Calculations on a-Si0.53B0.47O1.18N0.39 with r2SCAN+rVV10 (remark: a learned potential made the glass; the cells have voids) yield a harmonic phonon specific heat at 100 K of 0.261 J g⁻¹ K⁻¹, a harmonic phonon specific heat at 150 K of 0.416 J g⁻¹ K⁻¹, a harmonic phonon specific heat at 200 K of 0.555 J g⁻¹ K⁻¹, a harmonic phonon specific heat at 250 K of 0.676 J g⁻¹ K⁻¹, a harmonic phonon specific heat at 300 K of 0.781 J g⁻¹ K⁻¹ and a harmonic phonon specific heat at 400 K of 0.949 J g⁻¹ K⁻¹. Calculations on a-Al0.61Ba0.39ON0.2 with r2SCAN+rVV10 (remark: a learned potential made the glass; this method failed its lab check; its conductivities tend to be low) yield an AF thermal conductivity at 100 K of 0.329 W/(m·K), an AF thermal conductivity at 150 K of 0.458 W/(m·K), an AF thermal conductivity at 200 K of 0.550 W/(m·K), an AF thermal conductivity at 250 K of 0.615 W/(m·K), an AF thermal conductivity at 400 K of 0.720 W/(m·K) and an AF thermal conductivity at 500 K of 0.753 W/(m·K). With r2SCAN+rVV10, we obtain for amorphous Si68B22Mg10 oxynitride with 67% N (remark: a learned potential made the glass) a high-frequency dielectric constant of 3.40 and a static dielectric constant (electronic + ionic) of 7.39. With r2SCAN+rVV10, we obtain for amorphous Si89La11 oxide (remark: a learned potential made the glass; this method failed its lab check; its conductivities tend to be low) an AF thermal conductivity at 100 K of 0.430 W/(m·K), an AF thermal conductivity at 150 K of 0.594 W/(m·K), an AF thermal conductivity at 200 K of 0.709 W/(m·K), an AF thermal conductivity at 250 K of 0.793 W/(m·K), an AF thermal conductivity at 400 K of 0.944 W/(m·K) and an AF thermal conductivity at 500 K of 1.00 W/(m·K).